Simulation summary

GeHf₂N₄ (Pm); PBEsol; density: 7.661 g/cm³; mean distance to the nearest neighbour: 1.947 Å; lattice constant a: 8.299 Å; lattice constant b: 3.370 Å; lattice constant c: 8.313 Å; β of the conventional cell: 115.1 °
ordered Sc₀.₇₅Ga₀.₂₅N (Pm3̄m); PBE; density: 4.820 g/cm³; mean distance to the nearest neighbour: 2.239 Å; lattice constant a: 4.478 Å; mean distance from Sc to its 6 nearest neighbours: 2.239 Å; mean distance from Ga to its 6 nearest neighbours: 2.239 Å
Al₈Te₂Se₃S₃ (P3m1); PBE+D3(BJ); density: 3.389 g/cm³; mean distance to the nearest neighbour: 2.455 Å; lattice constant a: 3.748 Å; lattice constant c: 32.39 Å; mean distance from Al to its 4 nearest neighbours: 2.485 Å
SrLi₃ (Fm3̄m); PBEsol; density: 1.523 g/cm³; mean distance to the nearest neighbour: 3.373 Å; lattice constant a: 7.791 Å; mean distance from Sr to its 8 nearest neighbours: 3.373 Å; mean distance from Li to its 8 nearest neighbours: 3.373 Å
Hg₄Mg₅ZnS₄Te₆ (Pm); PBEsol; density: 5.350 g/cm³; mean distance to the nearest neighbour: 2.622 Å; lattice constant a: 7.530 Å; lattice constant b: 4.344 Å; lattice constant c: 18.05 Å; β of the conventional cell: 98.03 °
YLu₃O₆ (Cm); r²SCAN; density: 9.144 g/cm³; mean distance to the nearest neighbour: 2.216 Å; lattice constant a: 13.12 Å; lattice constant b: 3.588 Å; lattice constant c: 6.218 Å; β of the conventional cell: 118.3 °
Ti₃C₂N (Immm); PBEsol; density: 5.187 g/cm³; mean distance to the nearest neighbour: 2.129 Å; lattice constant a: 3.016 Å; lattice constant b: 4.257 Å; lattice constant c: 9.057 Å; mean distance from N to its 6 nearest neighbours: 2.132 Å
Mo2WSn6 (C222); LDA; density: 10.72 g/cm³; mean distance to the nearest neighbour: 2.859 Å; lattice constant a: 5.142 Å; lattice constant b: 8.903 Å; lattice constant c: 7.360 Å; mean distance from Mo to its 10 nearest neighbours: 2.925 Å
In₂GaAlP₄ (Pm); PBEsol; density: 4.106 g/cm³; mean distance to the nearest neighbour: 2.405 Å; lattice constant a: 6.934 Å; lattice constant b: 4.005 Å; lattice constant c: 6.951 Å; β of the conventional cell: 109.4 °
Ca₂ZrHfO₆ (R3m); r²SCAN; density: 5.322 g/cm³; mean distance to the nearest neighbour: 2.091 Å; lattice constant a: 5.760 Å; lattice constant c: 14.53 Å; mean distance from Ca to its 3 nearest neighbours: 2.403 Å
SnGe2S4O2 (P1); r²SCAN; density: 3.581 g/cm³; mean distance to the nearest neighbour: 1.990 Å; lattice constant a: 5.601 Å; lattice constant b: 5.878 Å; lattice constant c: 6.769 Å; mean distance from O to its 2 nearest neighbours: 1.824 Å
AlGaO₃ (R3c); PBEsol; density: 5.280 g/cm³; mean distance to the nearest neighbour: 1.885 Å; lattice constant a: 4.888 Å; lattice constant c: 13.20 Å; mean distance from Al to its 6 nearest neighbours: 1.923 Å